Computed values

crystal	space group	case	theory	remark	result
1T-HfS2	P-3m1, no. 164	palladium on the hafnium site, atoms exchanged with reservoirs of the pure elements	HSE06	a hybrid suits this metal reservoir poorly; not checked against measurements	defect formation enthalpy with the Fermi energy at midgap 5.22 eV; energetically most favorable charge state, Fermi level halfway between VBM and CBM 0.00 e; defect formation energy at the valence band maximum (q = 0) 5.22 eV
cubic Mg1 Se8 Zn7	F-43m, no. 216	hydrogen interstitial, ordered structure, atoms exchanged with the bulk elements	r²SCAN with HSE06 band edges	a lower state may be missing; not checked against measurements	defect formation enthalpy with the Fermi energy at midgap 1.23 eV; energetically most favorable charge state, Fermi level halfway between VBM and CBM 1 e
cubic Al3 As4 In1	P-43m, no. 215	platinum on the aluminum site, ordered structure, atoms exchanged with the bulk elements	HSE06	a hybrid suits this metal reservoir poorly; not checked against measurements	defect formation enthalpy with the Fermi energy at midgap 2.18 eV; energetically most favorable charge state, Fermi level halfway between VBM and CBM -1 e; defect formation energy at the valence band maximum (q = +1) 1.82 eV; defect formation energy at the valence band maximum (q = 0) 2.29 eV; defect formation energy at the valence band maximum (q = -1) 3.25 eV; defect formation energy at the valence band maximum (q = -2) 4.98 eV
cubic La2O3	-	niobium on the lanthanum site, 24d Wyckoff site, 6-fold oxygen coordination, average distance 2.45 Å, chemical potentials equal to those of the pure elements	rev-vdW-DF2 with HSE06 band edges	not checked against measurements	defect formation enthalpy with the Fermi energy at midgap 1.41 eV; energetically most favorable charge state, Fermi level halfway between VBM and CBM 2 e
zinc-blende ZnS	F-43m	interstitial Ta, with the pure elements as reservoirs	r²SCAN with HSE06 band edges	a lower state may be missing; not checked against measurements	defect formation enthalpy with the Fermi energy at midgap 4.18 eV; energetically most favorable charge state, Fermi level halfway between VBM and CBM 2 e
triclinic Ge4 S1 Se3	P-1, no. 2	oxygen interstitial, ordered structure, atoms exchanged with the bulk elements	r²SCAN+rVV10 with HSE06 band edges	a lower state may be missing; not checked against measurements	defect formation enthalpy with the Fermi energy at midgap -1.49 eV; energetically most favorable charge state, Fermi level halfway between VBM and CBM 0.00 e
tetragonal Mg1 Se2 Zn1	P-4m2, no. 115	iridium on the magnesium site, ordered structure, atoms exchanged with the bulk elements	r²SCAN+rVV10 with HSE06 band edges	not checked against measurements	defect formation enthalpy with the Fermi energy at midgap 4.94 eV; energetically most favorable charge state, Fermi level halfway between VBM and CBM 0.00 e
rutile MgF2	P42/mnm	vanadium (V, which isn't a vacancy) on Mg's site, with the pure elements as reservoirs	HSE06	a hybrid suits this metal reservoir poorly; not checked against measurements	defect formation enthalpy with the Fermi energy at midgap 1.09 eV; energetically most favorable charge state, Fermi level halfway between VBM and CBM 1 e; defect formation energy at the valence band maximum (q = +2) -5.68 eV; defect formation energy at the valence band maximum (q = +1) -3.64 eV; defect formation energy at the valence band maximum (q = 0) 1.39 eV
BiSbTe3	P2/m	I on Te's site, an ordered alloy, on the 2n site with 1 Sb + 2 Bi neighbours at a mean 3.04 Å, with the pure elements as reservoirs	r²SCAN+rVV10 with HSE06 band edges	an unsure finite-size correction; not checked against measurements	defect formation enthalpy with the Fermi energy at midgap -0.05 eV; energetically most favorable charge state, Fermi level halfway between VBM and CBM 1 e
rock-salt PbS	-	palladium on the lead site, atoms exchanged with reservoirs of the pure elements	r²SCAN+rVV10 with HSE06 band edges	not checked against measurements	defect formation enthalpy with the Fermi energy at midgap 1.70 eV; energetically most favorable charge state, Fermi level halfway between VBM and CBM -2 e
tetragonal Al1 Ga1 Sb2	P-4m2, no. 115	palladium interstitial, ordered structure, atoms exchanged with the bulk elements	HSE06	a lower state may be missing; a hybrid suits this metal reservoir poorly; not checked against measurements	defect formation enthalpy with the Fermi energy at midgap -0.04 eV; energetically most favorable charge state, Fermi level halfway between VBM and CBM 0.00 e; defect formation energy at the valence band maximum (q = 0) -0.04 eV
cubic S3 Se1 Zn4	P-43m, no. 215	cobalt interstitial, ordered structure, atoms exchanged with the bulk elements	rev-vdW-DF2 with HSE06 band edges	a lower state may be missing; not checked against measurements	defect formation enthalpy with the Fermi energy at midgap 2.35 eV; energetically most favorable charge state, Fermi level halfway between VBM and CBM 1 e
fluorite CaF2	-	barium on the calcium site, atoms exchanged with reservoirs of the pure elements	rev-vdW-DF2 with HSE06 band edges	not checked against measurements	defect formation enthalpy with the Fermi energy at midgap 1.02 eV; energetically most favorable charge state, Fermi level halfway between VBM and CBM 0.00 e
Mg3CdTe4	P-43m	Au on Cd's site, an ordered alloy, with the pure elements as reservoirs	rev-vdW-DF2 with HSE06 band edges	not checked against measurements	defect formation enthalpy with the Fermi energy at midgap 1.50 eV; energetically most favorable charge state, Fermi level halfway between VBM and CBM -1 e
monoclinic Al3 N4 Y1	Cm, no. 8	potassium interstitial, ordered structure, atoms exchanged with the bulk elements	rev-vdW-DF2 with HSE06 band edges	a lower state may be missing; not converged with the cell's size; not checked against measurements	defect formation enthalpy with the Fermi energy at midgap 3.36 eV; energetically most favorable charge state, Fermi level halfway between VBM and CBM 1 e
B-Nb2O5	C2/c, no. 15	boron on the oxygen site, 8f position, 2-fold Nb coordination at mean distance 1.94 Å, μi set to the elemental phases	r²SCAN with HSE06 band edges	a lower state may be missing; an unsure finite-size correction; not checked against measurements	defect formation enthalpy with the Fermi energy at midgap -2.46 eV; energetically most favorable charge state, Fermi level halfway between VBM and CBM 5 e
cubic BAs	F-43m, no. 216	calcium on the boron site, atoms exchanged with reservoirs of the pure elements	HSE06	not checked against measurements	defect formation enthalpy with the Fermi energy at midgap 4.72 eV; energetically most favorable charge state, Fermi level halfway between VBM and CBM -1 e; defect formation energy at the valence band maximum (q = 0) 4.93 eV; defect formation energy at the valence band maximum (q = -1) 5.64 eV
tetragonal Hf1 O4 Si1	I4_1/amd, no. 141	iron on the silicon site, atoms exchanged with reservoirs of the pure elements	HSE06	a hybrid suits this metal reservoir poorly; not checked against measurements	defect formation enthalpy with the Fermi energy at midgap 4.60 eV; energetically most favorable charge state, Fermi level halfway between VBM and CBM -1 e; defect formation energy at the valence band maximum (q = +2) 5.00 eV; defect formation energy at the valence band maximum (q = +1) 5.11 eV; defect formation energy at the valence band maximum (q = 0) 6.25 eV; defect formation energy at the valence band maximum (q = -1) 8.22 eV
sphalerite-type CdTe	-	lithium interstitial, atoms exchanged with reservoirs of the pure elements	rev-vdW-DF2 with HSE06 band edges	a lower state may be missing; not checked against measurements	defect formation enthalpy with the Fermi energy at midgap -1.11 eV; energetically most favorable charge state, Fermi level halfway between VBM and CBM 1 e
rutile GeO2	P4_2/mnm, no. 136	scandium on the germanium site, atoms exchanged with reservoirs of the pure elements	rev-vdW-DF2 with HSE06 band edges	not checked against measurements	defect formation enthalpy with the Fermi energy at midgap -3.08 eV; energetically most favorable charge state, Fermi level halfway between VBM and CBM -1 e
tetragonal perovskite PbTiO3	-	niobium on the lead site, atoms exchanged with reservoirs of the pure elements	HSE06	a hybrid suits this metal reservoir poorly; not checked against measurements	defect formation enthalpy with the Fermi energy at midgap -2.58 eV; energetically most favorable charge state, Fermi level halfway between VBM and CBM 3 e; defect formation energy at the valence band maximum (q = +3) -7.25 eV; defect formation energy at the valence band maximum (q = +2) -5.53 eV; defect formation energy at the valence band maximum (q = +1) -2.95 eV
zinc-blende InSb	F-43m, no. 216	selenium on the antimony site, atoms exchanged with reservoirs of the pure elements	rev-vdW-DF2 with HSE06 band edges	an unsure finite-size correction; not checked against measurements	defect formation enthalpy with the Fermi energy at midgap -0.79 eV; energetically most favorable charge state, Fermi level halfway between VBM and CBM 1 e
rock-salt PbSe	Fm-3m, no. 225	fluorine interstitial, atoms exchanged with reservoirs of the pure elements	r²SCAN+rVV10 with HSE06 band edges	a lower state may be missing; not checked against measurements	defect formation enthalpy with the Fermi energy at midgap -2.66 eV; energetically most favorable charge state, Fermi level halfway between VBM and CBM -1 e
Aurivillius-phase SrBi2Ta2O9	Cmc2_1, no. 36	manganese interstitial, atoms exchanged with reservoirs of the pure elements	rev-vdW-DF2 with HSE06 band edges	a lower state may be missing; not checked against measurements	defect formation enthalpy with the Fermi energy at midgap -1.70 eV; energetically most favorable charge state, Fermi level halfway between VBM and CBM 3 e
monoclinic As2 Se3	C2/m, no. 12	cadmium on the arsenic site, at the 4i position with 6 Se nearest neighbours, average bond length 2.68 Å, with elemental reservoirs	HSE06	not checked against measurements	defect formation enthalpy with the Fermi energy at midgap -0.90 eV; energetically most favorable charge state, Fermi level halfway between VBM and CBM -1 e; defect formation energy at the valence band maximum (q = -1) -0.39 eV
orthorhombic Ta3N5	-	potassium interstitial, atoms exchanged with reservoirs of the pure elements	r²SCAN with HSE06 band edges	a lower state may be missing; not checked against measurements	defect formation enthalpy with the Fermi energy at midgap 0.12 eV; energetically most favorable charge state, Fermi level halfway between VBM and CBM 1 e
rhombohedral perovskite LaAlO3	-	lead on the aluminum site, atoms exchanged with reservoirs of the pure elements	rev-vdW-DF2 with HSE06 band edges	not checked against measurements	defect formation enthalpy with the Fermi energy at midgap 8.96 eV; energetically most favorable charge state, Fermi level halfway between VBM and CBM 1 e
zinc-blende AlSb	-	argon interstitial, atoms exchanged with reservoirs of the pure elements	HSE06	a lower state may be missing; not checked against measurements	defect formation enthalpy with the Fermi energy at midgap 3.28 eV; energetically most favorable charge state, Fermi level halfway between VBM and CBM 0.00 e; defect formation energy at the valence band maximum (q = 0) 3.28 eV
zinc-blende GaP	-	iodine on the phosphorus site, atoms exchanged with reservoirs of the pure elements	rev-vdW-DF2 with HSE06 band edges	not converged with the cell's size; not checked against measurements	defect formation enthalpy with the Fermi energy at midgap 2.56 eV; energetically most favorable charge state, Fermi level halfway between VBM and CBM 2 e
YAG (Y3Al5O12)	-	calcium on the yttrium site, atoms exchanged with reservoirs of the pure elements	HSE06	a lower state may be missing; a hybrid suits this metal reservoir poorly; not checked against measurements	defect formation enthalpy with the Fermi energy at midgap 2.57 eV; energetically most favorable charge state, Fermi level halfway between VBM and CBM -1 e; defect formation energy at the valence band maximum (q = +1) 4.17 eV; defect formation energy at the valence band maximum (q = -1) 5.71 eV
Hf1 O4 Zr1	P-1, no. 2	potassium on the hafnium site, ordered structure, atoms exchanged with the bulk elements	r²SCAN with HSE06 band edges	not checked against measurements	defect formation enthalpy with the Fermi energy at midgap 9.25 eV; energetically most favorable charge state, Fermi level halfway between VBM and CBM -3 e
orthorhombic Mg1 O2 Zn1	Pmc2_1, no. 26	erbium on the zinc site, ordered structure, atoms exchanged with the bulk elements	rev-vdW-DF2 with HSE06 band edges	the guest's 4f shell is frozen; not checked against measurements	defect formation enthalpy with the Fermi energy at midgap -4.35 eV; energetically most favorable charge state, Fermi level halfway between VBM and CBM 1 e